Simulation summary

## Co<sub>4</sub>Ga<sub>3</sub>InLa<sub>2</sub> (P-4m2, no. 115), uniaxial strain ε = +0.5% along [001]
DFT-r2SCAN results
unit-cell edge length a: 4.198 Å
c lattice constant: 10.06 Å
volumetric mass density: 7.842 g/cc
⟨d<sub>NN</sub>⟩: 2.582 Å
shortest bond length from La to its first coordination sphere: 3.140 Å
longest La bond length in the first coordination shell: 3.474 Å

## GaAl3Sb4 (P-43m)
DFT-PBEsol results
volumetric mass density: 4.539 g/cc
⟨d<sub>NN</sub>⟩: 2.661 Å
unit-cell edge length a: 6.156 Å
⟨d<sub>NN</sub>⟩ (Sb site, 4-fold coordination): 2.666 Å

## Ge<sub>4</sub>PSc<sub>8</sub> (R-3m, no. 166), under 5 GPa
DFT-PBEsol results
remark: doubtful: the average over energy may be far from the value at the Fermi level itself, and can even change the other way
D(E) averaged from about 0.4 eV below to about 0.4 eV above E<sub>F</sub>: 0.850 states/eV per atom

## Al<sub>5</sub>CoNi<sub>4</sub> (P4/mmm, no. 123)
SevenNet-0 (machine-learned potential) results
cell volume per atom: 11.9 Å³/atom

## C<sub>10</sub>H<sub>10</sub>Cl<sub>2</sub>HgN<sub>6</sub>O<sub>2</sub> (P-1, no. 2)
r²SCAN+D3(BJ) results
remark: without LO-TO splitting
highest-frequency Γ mode without LO–TO splitting: 3578 cm^-1

## AlO<sub>6</sub>V<sub>2</sub> (C2/m, no. 12)
optB88-vdW results
remark: doubtful: it includes the strain energy of another functional's geometry
heat of formation: -2.74 eV/atom

## Al<sub>2</sub>Ba<sub>3</sub>O<sub>6</sub> (I4/mmm, no. 139)
DFT-HSE06 results
absorption edge at α = 10 μm⁻¹: 5.453 eV
reflectivity R(λ = 589 nm): 9.768 %
n(589 nm): 1.909
extinction coefficient k at 589 nm: 0.000
n(193 nm): 2.184
extinction coefficient k at 193 nm: 0.240
experiment: Al2Ba3O6 (Pa-3): refractive index 1.735 (at 589 nm)

## Hf3Rh5 (Pbam)
vdW-DF-cx results
D(E) averaged from about 0.4 eV below to about 0.4 eV above E<sub>F</sub>: 0.467 states/eV per atom